formula, system, method, remark, optical effective mass of the electrons [m_e], unscreened plasma energy [eV]
"MgZnO2, Pmc2₁ phase, with 3.12% of O replaced by H (1.3 × 10^21 cm^-3)", "ordered alloy, periodic array of neutral dopants, site beside 2 Mg and 2 Zn, at the undoped r2SCAN lattice, site symmetry m, no spin-orbit coupling", LAK on r2SCAN geometries, "the same calculation in HSE06 missed its lab check; another form is close in energy, and other methods may prefer it", 0.639, 1.69
γ-InSe (R3m) with Br on 2% of the Se sites (3.4×10²⁰ cm⁻³), "bulk layered crystal, periodic array of neutral dopants, site beside 3 In (in its layer's upper half, along z), at the undoped r2SCAN+rVV10 lattice, site symmetry 3m, no spin-orbit coupling", r2SCAN on r2SCAN+rVV10 geometries, "the same calculation in HSE06 missed its lab check; another form is close in energy, and other methods may prefer it; the sampled k-points may miss some valleys", 0.331, 1.19